Calculated properties

GeSi6C [P3m1]
functional: r2SCAN meta-GGA
density of states N(E) averaged over approximately E_F ± 0.2 eV: 0.071 states/eV per atom